Calculated properties

Crystal & Space group & Case & Method & Remark & Result \\
\hline
pyrite-type magnesium dioxide & - & F_O center, assuming phase equilibrium with the bulk decomposition products & r2SCAN with HSE06 band edges & further charges may be stable & E_form at the VBM (q = 0) 1.16 eV \\
Sn2ZnNa2S6 & Fdd2 & - & r2SCAN+rVV10 & - & rms displacement u_rms of Na along [100] at T = 298 K 0.197 angstrom; root mean square displacement (RMSD) of Na along the crystallographic b axis at 298 K 0.252 angstrom; rms vibrational amplitude of sodium in the c direction at 298 K 0.179 angstrom; rms displacement u_rms of Zn along [100] at T = 298 K 0.137 angstrom; root mean square displacement (RMSD) of Zn along the crystallographic b axis at 298 K 0.117 angstrom; rms vibrational amplitude of zinc in the c direction at 298 K 0.138 angstrom \\
GaInAu3Ag & P2_1/m & - & DFT-r2SCAN & - & (V_xx − V_yy)/V_zz at the Ag site 0.00 \\
In2CuAgSe4 & I-42m & - & HSE06 + spin-orbit coupling & - & S_a (undoped, 300 K) -751 μV K⁻¹; S_a (undoped, 600 K) -370 μV K⁻¹; S_a (undoped, 900 K) -237 μV K⁻¹; thermoelectric power of the undoped crystal parallel to the c axis at room temperature -805 μV K⁻¹; thermoelectric power of the undoped crystal parallel to the c axis at 600 K -394 μV K⁻¹; thermoelectric power of the undoped crystal parallel to the c axis at 900 K -255 μV K⁻¹ \\
AlPtPdY & P-6m2 & - & DFT-r2SCAN & - & principal EFG component V_zz at the Pt site 4.21 ×10²¹ V/m²; (V_xx − V_yy)/V_zz at the Pt site 0.00 \\
URuSi & Pnma & - & DFT-r2SCAN & - & volume per atom 18 A^3/atom \\
PaHg4I5 & I4/m & - & r2SCAN+rVV10 & - & principal EFG component V_zz at the Hg site -6.44 ×10²¹ V/m²; (V_xx − V_yy)/V_zz at the Hg site 0.44; Hg quadrupolar coupling constant C_Q (absolute value) 60.3 MHz; highest pure quadrupole resonance frequency of mercury 31.1 MHz \\
MoOF2 & I4/m & - & DFT-HSE06 & - & maximum absolute local magnetic moment on Mo (atomic-sphere integration) 1.52 μ_B \\
AuLa3O6 & P2/m & at T = 300 K & DFT-r2SCAN & - & κ-weighted median phonon group velocity for transport along the most conductive direction 2.0 km/s; κ-weighted median phonon lifetime for transport along the most conductive direction 3.1 ps \\
ZrCuTlS3 & Cmcm & - & GW (G₀W₀@r2SCAN) & - & computed energy band gap 1.6 eV \\
Ba6ZnIn2 & P42/mnm & - & DFT-r2SCAN & - & principal EFG component V_zz at the Zn site 2.94 ×10²¹ V/m²; (V_xx − V_yy)/V_zz at the Zn site 0.88; Zn quadrupolar coupling constant C_Q (absolute value) 8.67 MHz; highest pure quadrupole resonance frequency of zinc 2.34 MHz; principal EFG component V_zz at the In site -4.04 ×10²¹ V/m²; (V_xx − V_yy)/V_zz at the In site 0.20 \\
PtFe4 & I4/m & - & DFT-r2SCAN & - & redness (a*) 1; CIELAB chroma C* 7 \\
ordered Hg0.5Zn0.5Se0.5S0.5 & R3m & - & r2SCAN+rVV10 & - & vib. free energy (200 K) -6 meV/atom \\
silicon dioxide & I-42d & Al_Si center & r2SCAN with HSE06 band edges & further charges may be stable & relaxation energy for electron capture in charge state 0 1.53 eV \\
FeBaB & P4/nmm & - & r2SCAN+rVV10 & - & Bader volume averaged over Ba sites 38.8 Å^3; Bader volume averaged over Fe sites 12.2 Å^3; Bader volume averaged over B sites 15.4 Å^3 \\
aluminum orthovanadate & I-4 & Si_V center, growth conditions most conducive to defect formation & r2SCAN with HSE06 band edges & further charges may be stable & ΔH_f (E_F = E_VBM + E_g/2) 1.57 eV \\
SnZnAg2Te3S & Cm & - & r2SCAN+rVV10 & - & rms displacement u_rms of Sn along [100] at T = 298 K 0.119 angstrom; root mean square displacement (RMSD) of Sn along the crystallographic b axis at 298 K 0.118 angstrom; rms vibrational amplitude of tin in the c direction at 298 K 0.120 angstrom; rms displacement u_rms of Te along [100] at T = 298 K 0.148 angstrom; root mean square displacement (RMSD) of Te along the crystallographic b axis at 298 K 0.135 angstrom; rms vibrational amplitude of tellurium in the c direction at 298 K 0.135 angstrom \\
TiV2Ga2 & P4/mbm & - & DFT-r2SCAN & - & Weiss temperature 13 K \\
Ga9Au2Sr3 & Immm & Au-197 Moessbauer spectrometry & DFT-r2SCAN & - & QS(Au) -0.95 mm/s; principal EFG component V_zz at the Au site -8.37 ×10²¹ V/m²; (V_xx − V_yy)/V_zz at the Au site 0.69 \\
NiFe2 & Cmcm & - & r2SCAN + spin-orbit coupling & - & magnetic anisotropy constant K 0.97 MJ/m³; E_MAE 0.070 meV per magnetic atom; magnetocrystalline anisotropy field μ₀H_A 1.1 T; magnetic hardness parameter κ 0.50; theoretical (BH)_max 956 kJ/m³ \\
V3AlO9 & C2/c & Mn_V center, at (0, 0.49, 0.25), Wyckoff 4e, for the growth condition that minimizes the defect's E_f & r2SCAN with HSE06 band edges & further charges may be stable & ΔH_f (E_F = E_VBM + E_g/2) 1.88 eV \\
AuAgTl2Te2 & P-6m2 & - & r2SCAN+rVV10 & - & Au quadrupolar coupling constant C_Q (absolute value) 422 MHz; highest pure quadrupole resonance frequency of gold 211 MHz \\
Hf2ZrRu & P4/mmm & - & DFT-r2SCAN & - & interstitial electron count per f.u. 0.07 \\
PtCaGe2 & Cmcm & - & DFT-r2SCAN & - & principal EFG component V_zz at the Pt site -11.0 ×10²¹ V/m²; (V_xx − V_yy)/V_zz at the Pt site 0.21 \\
Sn3GeO5 & P2_1 & - & DFT-r2SCAN & - & rms atomic displacement of tin per Cartesian direction at 0 K 0.042 angstrom; rms atomic displacement of germanium per Cartesian direction at 0 K 0.037 angstrom; rms atomic displacement of oxygen per Cartesian direction at 0 K 0.062 angstrom \\
ZnAuAg2 & P4/mmm & - & DFT-r2SCAN & - & principal EFG component V_zz at the Au site -8.50 ×10²¹ V/m²; (V_xx − V_yy)/V_zz at the Au site 0.00; Au quadrupolar coupling constant C_Q (absolute value) 112 MHz; highest pure quadrupole resonance frequency of gold 56.2 MHz \\
Ti3O3N2 & Cm & interstitial H & DD-RSH-CAM & - & (+1/0) donor level below the conduction band 0.47 eV \\
Pm-3m RbCaF3(100) on P41212 SiO2(001) & - & - & r2SCAN+rVV10 & - & work of separation 0.59 J m-2; interface dipole -1.70 eV \\
Al3Au2NiZr2Hf & Amm2 & Au-197 Moessbauer spectrometry & DFT-r2SCAN & - & QS(Au) -1.86 mm/s; principal EFG component V_zz at the Au site -17.4 ×10²¹ V/m²; (V_xx − V_yy)/V_zz at the Au site 0.20 \\
NbBaO3 & P6_3/mmc & - & r2SCAN + spin-orbit coupling & The undoped crystal's own electrons and holes change the coefficient by 10 μV/K or more up to 10¹⁹ per cm³ at 300 K, up to 10²⁰ at 600 K and up to 10²⁰ at 900 K, and the second set's often at heavier doping and lower temperature too. Those values hang on the gap, and on giving electrons and holes the same relaxation time. r2SCAN usually makes a gap too narrow. HSE06 gives these bands a gap of 0.84 eV & Seebeck coefficient at zero doping and T = 900 K 33 μV K⁻¹ \\
HgMnTeO6 & P312 & - & r2SCAN+U & - & principal EFG component V_zz at the Hg site -6.19 ×10²¹ V/m²; (V_xx − V_yy)/V_zz at the Hg site 0.00; Hg quadrupolar coupling constant C_Q (absolute value) 58.0 MHz; highest pure quadrupole resonance frequency of mercury 29.0 MHz; principal EFG component V_zz at the Mn site 1.02 ×10²¹ V/m² \\
Al6Sr2O11 & Pnnm & free holes & HSE06 + spin-orbit coupling & The holes are so heavy that they may hop rather than move in bands, which the calculation assumes & maximum PF/τ at room temperature 3.0 ×10¹⁰ W/(m K² s); maximum PF/τ at 600 K 2.3 ×10¹⁰ W/(m K² s); maximum PF/τ at 900 K 2.2 ×10¹⁰ W/(m K² s) \\